## HfCrSi2C4 [#156], with the lattice vectors of HfMoSi2C4
MS-PBEl results
density of electronic states g(E) within roughly 0.2 eV on either side of the Fermi level: 0.062 states/eV per atom
spin polarization P close to the Fermi level: 95.30 %
largest local magnetic moment (spin contribution): 2.144 μB

## ω-tantalum
r²SCAN results
density of electronic states g(E) within roughly 0.2 eV on either side of the Fermi level: 0.971 states/eV per atom
⟨vF⟩: 4.948 10⁵ m/s